First-principles data

## monoclinic Al₅InP₄As₂ (Cm)
LAK results
remark: doubtful: it includes the strain energy of another functional's geometry
alloy formation enthalpy from the Cm parent compounds In₃P₂As and Al₃P₂As: 19.08 meV/atom

## hexagonal tungsten molybdenum sulfide (WMoS₄) (P6̄m2), Cl incorporated on the S sublattice (Cl_{S}) (next to 3 W), 1 in 16
HSE06 results
remark: doubtful: the k-mesh, or the interpolation on it, may be too coarse
net spin magnetisation per cell: 1 μB
largest atomic spin magnetic moment: 0.221 μB